Simulation summary

Within DFT-r2SCAN, Mg$_3$Sc$_3$CuGe$_2$ [P-62m, No. 189] is found to have a volume of 19 Å³/atom. Within PET-MAD-S 1.6 (machine-learned potential), the (110) surface of Ru4Pt3 [I4/mmm] (5.7 Å film) is found to have a surface energy of 2.8 J/m2. Nb$_5$Te$_4$ [I4/m, No. 87] was studied in rev-vdW-DF2, where its density of states within about 0.4 eV of the Fermi level equals 0.650 states/eV per atom. Fe$_3$Ni$_4$Pd [Cmmm, No. 65] was studied in EAM (force field), where its bulk modulus equals 145 GPa. The Vac$_{Te}^{×}$ defect (site 3 of 3) in WMoSeTe$_3$ [Pmm2, No. 25] (24-atom host supercell) was studied in r2SCAN+rVV10, where its mean outward shift of the defect site's first shell of neighbours equals -0.112 Å and its largest shift of a host atom equals 0.154 Å. Within DFT (LDA), BaPdP [P-6m2, No. 187] (remark: doubtful: it includes the strain energy of another functional's geometry) is found to have a formation energy of -1.0 eV/atom. Within DFT-HSE06, the Co$_{Ni}$ defect (site 2 of 2) in RuNi$_4$Si$_{10}$ [C2/m, No. 12] (on 1 of 12 sublattice sites) is found to have a substitution energy of -0.2 eV. the Sr$_2$AlO$_4$ (001) surface [I4/mmm, No. 139] (t$_{film}$ = 12.4 Å) was studied in BLYP, where its density of states within about 0.2 eV of the Fermi level equals 1.079 states/eV per atom. The I$_{i}^{×}$ defect in CsGeO$_6$I [P312, No. 149] (27-atom supercell, referenced to the pure elements) was studied in DFT-PBEsol, where its formation energy equals 1.8 eV. Within DFT-PBEsol, the Al$_{Si}$ defect in Ta$_2$Ni$_2$GeSi [Pmc2$_1$, No. 26] (on 1 of 4 sublattice sites) is found to have a density of states within about 0.4 eV of the Fermi level of 0.579 states/eV per atom. Within r2SCAN+D3(BJ), the Cl$_{Se}$ defect in Mg$_2$Zn$_2$SeTe$_3$ [Pm, No. 6] (on 1 of 4 sublattice sites) is found to have a substitution energy of 0.7 eV. Within DFT-HSE06, CrNi$_5$ [P4/mmm, No. 123] is found to have a magnetic moment of 1.0 μB/atom. Within PBEsol+D3(BJ), the Au$_2$In$_2$Bi (100) surface [Cmc2$_1$, No. 36] (t$_{film}$ = 8.6 Å) is found to have a density of states within about 0.2 eV of the Fermi level of 0.407 states/eV per atom. Within SevenNet-0 (machine-learned potential), the Ni$_{Cu}$ defect in CuCNS [P6$_3$mc, No. 186] (on 1 of 8 sublattice sites) is found to have a substitution energy of 0.3 eV. Cs2SrZn2Se4 [C2/m] was studied in DFT-HSE06, where its formation energy equals -1.4 eV/atom. Sr$_2$YAgSe$_4$ [P2/m, No. 10] was studied in DFT-r2SCAN, where its elastic Debye temperature equals 244.9 K. Within BEEF-vdW, the Mg$_{Ag}$ defect in Ag$_2$CuSbSe$_4$ [I-42m, No. 121] (on 1 of 8 sublattice sites) is found to have a substitution energy of -2.1 eV. Sr$_3$Y$_2$Pt$_4$ [C2/m, No. 12] was studied in DFT-PBEsol, where its volume equals 27 Å³/atom. Within DFT-r2SCAN, NaLiCaBr$_4$ [Cm, No. 8] is found to have a volume of 29 Å³/atom. The In$_{V}$ defect in corundum-type V$_2$O$_3$ (on 1 of 16 sublattice sites) was studied in DFT-HSE06 (remark: doubtful: it includes the strain energy of another functional's geometry), where its substitution energy equals 3.4 eV. Within DFT-HSE06, the NbVO$_5$ (100) surface [P4/nmm, No. 129] (t$_{film}$ = 10.2 Å) is found to have a calculated band gap of 3.3 eV. Within SOGGA, the SrMg$_2$Rh (001) surface [Cmcm, No. 63] (t$_{film}$ = 12.0 Å) is found to have a density of states within about 0.2 eV of the Fermi level of 0.448 states/eV per atom. Ca$_3$Nb$_2$O$_8$ [C2/m, No. 12] was studied in DFT-PBEsol, where its electron effective mass equals 0.59 m_e. In$_5$Al$_3$As$_4$Sb$_4$ [R3m, No. 160] was studied in DFT-HSE06, where its calculated gap between filled and empty levels equals 0.122 eV.